Calculated properties

According to r²SCAN with HSE06 band edges, nitrogen on the oxygen site in SrO3 (Aea2, no. 41) (4a site at x = 0, y = 0, z = 0.47, in equilibrium with the competing phases the host would decompose into) has an E_form at the VBM (q = +1) of 0.91 eV, an E_form at the VBM (q = 0) of 2.12 eV and an E_form at the VBM (q = -1) of 5.18 eV.
At the r2SCAN level, the (20-1) surface of Sr3Ge2N2 (P21/m) (ending in Sr over Sr and Ge) shows a work function Φ of 2.9 eV.
According to HSE06, silicon on the gallium site in chalcopyrite CuGaTe2 (remark: further charges may be stable) has an E(+/-) - E_VBM of 1.11 eV and an E_CBM - E(+/-) of 0.28 eV.
According to r²SCAN+rVV10, In7GaP8 (F-43m, no. 216) has a distance to the convex hull of 14 meV atom⁻¹, an energy of cohesion of 3.48 eV/atom and a density ρ of 4.70 g/cc.